Computed values

amorphous ternary oxide containing indium and zinc in a mole ratio of 1 to 2, In atom (bonded to 6 O at 2.12 to 2.26 Å), quenched structure 7, no defects
functional: HSE06 on r2SCAN geometries
remark: such values missed their lab check, which had only other elements; a learned potential made the glass
¹¹⁵In NMR quadrupolar coupling parameter C_Q: -183 MHz

amorphous In-Ga-Zn-O (In:Ga:Zn = 4:1:1), In atom (bonded to 5 O at 2.06 to 2.28 Å), quenched structure 7, no defects
functional: r2SCAN
remark: such values missed their lab check, which had only other elements; a learned potential made the glass
¹¹⁵In NMR quadrupolar coupling parameter C_Q: -80 MHz
asymmetry ηQ of the quadrupole coupling tensor: 0.52

amorphous In-Ga-Zn oxide (In:Ga:Zn = 3:2:1), In atom (bonded to 6 O; 3.37 Å from the defect) at an O vacancy with one H 2.0 Å away (charge -1; as H on metal; the missing O was bonded to 3 In and 1 Ga; the metals nearest to the vacant site are Ga at 1.8 Å, In at 1.8 Å, In at 2.2 Å, In at 2.4 Å and Ga at 3.8 Å)
functional: LAK on r2SCAN geometries
remark: such values missed their lab check, which had only other elements; a learned potential made the glass; it may ionize in a larger cell; metals trap two of the electrons, and in HSE06 such forms are almost never as stable as charge +1; the sign means little, as η is near 1
¹¹⁵In NMR quadrupolar coupling parameter C_Q: -134 MHz

amorphous ternary oxide containing indium and gallium in a mole ratio of 2 to 1, In atom (bonded to 5 O; to 6 O without the defect; 3.93 Å from the defect) at an O vacancy holding two H (charge 0; as two H on metals; the missing O was bonded to 2 In and 2 Ga; nearest metals In at 1.9 Å, Ga at 2.1 Å, In at 2.1 Å, Ga at 2.9 Å and Ga at 3.4 Å)
functional: r2SCAN
remark: such values missed their lab check, which had only other elements; a learned potential made the glass; includes a lasting rearrangement of the glass
¹¹⁵In NMR quadrupolar coupling parameter C_Q: 246 MHz
asymmetry ηQ of the quadrupole coupling tensor: 0.23

melt-quenched amorphous InGaZnO4 (quench rate 3 K/ps), In atom (bonded to 5 O; 3.81 Å from the defect) at interstitial H (charge -1; as H on metal; nearest metals Zn at 1.6 Å, Ga at 1.7 Å, Zn at 3.0 Å, Ga at 3.2 Å and In at 3.3 Å)
functional: r2SCAN
remark: such values missed their lab check, which had only other elements; a learned potential made the glass; usually not the lowest form at this charge
¹¹⁵In NMR quadrupolar coupling parameter C_Q: -253 MHz
asymmetry ηQ of the quadrupole coupling tensor: 0.36

amorphous ternary oxide containing indium and zinc in a mole ratio of 2 to 1, In atom (bonded to 5 O; to 6 O without the defect; 2.10 Å from the defect) at an O vacancy (charge +2; the missing O was bonded to 3 In; nearest metals In at 2.1 Å, In at 2.5 Å, In at 2.8 Å, Zn at 3.0 Å and Zn at 3.3 Å)
functional: HSE06 on r2SCAN geometries
remark: such values missed their lab check, which had only other elements; a learned potential made the glass; includes a lasting rearrangement of the glass
¹¹⁵In NMR quadrupolar coupling parameter C_Q: -227 MHz

amorphous ternary oxide containing indium and gallium in a mole ratio of 1 to 2, In atom (bonded to 5 O; to 6 O without the defect; 3.99 Å from the defect) at interstitial H (charge -1; as H on metal; nearest metals Ga at 1.6 Å, In at 1.9 Å, Ga at 2.9 Å, Ga at 3.3 Å and In at 3.6 Å)
functional: LAK on r2SCAN geometries
remark: such values missed their lab check, which had only other elements; a learned potential made the glass; usually not the lowest form at this charge
¹¹⁵In NMR quadrupolar coupling parameter C_Q: 160 MHz

amorphous In-Ga-Zn-O (In:Ga:Zn = 2:3:1), In atom (bonded to 5 O at 2.07 to 2.34 Å), quenched structure 8, no defects
functional: HSE06 on r2SCAN geometries
remark: such values missed their lab check, which had only other elements; a learned potential made the glass
¹¹⁵In NMR quadrupolar coupling parameter C_Q: 316 MHz

amorphous ternary oxide containing indium and zinc in a mole ratio of 5 to 1, In atom (bonded to 5 O at 2.06 to 2.29 Å), quenched structure 5, no defects
functional: HSE06 on r2SCAN geometries
remark: such values missed their lab check, which had only other elements; a learned potential made the glass
¹¹⁵In NMR quadrupolar coupling parameter C_Q: 245 MHz

amorphous ternary oxide containing indium and gallium in a mole ratio of 1 to 5, In atom (bonded to 5 O; 2.65 Å from the defect) at an O vacancy (charge 0; the missing O was bonded to 1 In and 2 Ga; nearest metals Ga at 1.3 Å, Ga at 1.4 Å, In at 2.6 Å, Ga at 3.3 Å and In at 3.7 Å)
functional: HSE06 on r2SCAN geometries
remark: such values missed their lab check, which had only other elements; a learned potential made the glass
¹¹⁵In NMR quadrupolar coupling parameter C_Q: 236 MHz

amorphous In-Ga-Zn-O (In:Ga:Zn = 3:1:1), In atom (bonded to 5 O at 2.06 to 2.23 Å), quenched structure 8, no defects
functional: r2SCAN
remark: such values missed their lab check, which had only other elements; a learned potential made the glass
¹¹⁵In NMR quadrupolar coupling parameter C_Q: 226 MHz
asymmetry ηQ of the quadrupole coupling tensor: 0.19

amorphous In-Ga-Zn oxide (In:Ga:Zn = 5:1:6), In atom (bonded to 6 O; 2.67 Å from the defect) at interstitial H (charge +1; as a hydroxyl; nearest metals Zn at 2.4 Å, Ga at 2.5 Å, In at 2.7 Å, In at 2.7 Å and In at 3.0 Å)
functional: r2SCAN
remark: such values missed their lab check, which had only other elements; a learned potential made the glass; includes a lasting rearrangement of the glass
¹¹⁵In NMR quadrupolar coupling parameter C_Q: 95 MHz
asymmetry ηQ of the quadrupole coupling tensor: 0.89

amorphous ternary oxide containing indium and gallium in a mole ratio of 1 to 1, In atom (bonded to 6 O; 2.66 Å from the defect) at interstitial H (charge +1; as a hydroxyl; nearest metals In at 2.5 Å, In at 2.6 Å, In at 2.7 Å, Ga at 2.8 Å and Ga at 2.8 Å)
functional: r2SCAN
remark: such values missed their lab check, which had only other elements; a learned potential made the glass; includes a lasting rearrangement of the glass
¹¹⁵In NMR quadrupolar coupling parameter C_Q: -149 MHz
asymmetry ηQ of the quadrupole coupling tensor: 0.87

amorphous In-Ga-Zn-O (In:Ga:Zn = 10:1:1), In atom (bonded to 6 O at 2.14 to 2.31 Å) (the higher in coupling of 2 such), quenched structure 7, no defects
functional: r2SCAN
remark: such values missed their lab check, which had only other elements; a learned potential made the glass
¹¹⁵In NMR quadrupolar coupling parameter C_Q: 247 MHz
asymmetry ηQ of the quadrupole coupling tensor: 0.07

amorphous In-Ga-Zn-O (In:Ga:Zn = 2:1:3), In atom (neighbours O at 2.13, 2.16, 2.19, 2.25 and 2.27 Å; H at 1.92 Å; nearest metal Zn at 3.20 Å; 1.92 Å from the defect) at an O vacancy holding two H (charge +2; as one H on metal and a hydroxyl; the missing O was bonded to 3 In and 1 Zn; nearest metals In at 2.1 Å, In at 2.1 Å, Zn at 2.5 Å, In at 2.6 Å and Zn at 3.2 Å)
functional: LAK on r2SCAN geometries
remark: such values missed their lab check, which had only other elements; a learned potential made the glass
¹¹⁵In NMR quadrupolar coupling parameter C_Q: 200 MHz
asymmetry ηQ of the quadrupole coupling tensor: 0.20

amorphous In-Ga-Zn oxide (In:Ga:Zn = 2:1:2), In atom (bonded to 6 O at 2.12 to 2.33 Å), defect-free, quenched sample 5
functional: HSE06 on r2SCAN geometries
remark: such values missed their lab check, which had only other elements; a learned potential made the glass
¹¹⁵In NMR quadrupolar coupling parameter C_Q: -211 MHz

amorphous In-Zn oxide (In:Zn = 1:3), In atom (bonded to 5 O; to 6 O without the defect; 2.36 Å from the defect) at an O vacancy (charge +2; the missing O was bonded to 2 In and 2 Zn; nearest metals In at 2.4 Å, In at 2.5 Å, Zn at 2.5 Å, Zn at 2.9 Å and Zn at 2.9 Å)
functional: r2SCAN
remark: such values missed their lab check, which had only other elements; a learned potential made the glass
¹¹⁵In NMR quadrupolar coupling parameter C_Q: 149 MHz
asymmetry ηQ of the quadrupole coupling tensor: 0.80

amorphous ternary oxide containing indium and gallium in a mole ratio of 3 to 1, In atom (bonded to 6 O at 2.03 to 2.52 Å), quenched structure 8, no defects
functional: HSE06 on r2SCAN geometries
remark: such values missed their lab check, which had only other elements; a learned potential made the glass
¹¹⁵In NMR quadrupolar coupling parameter C_Q: -391 MHz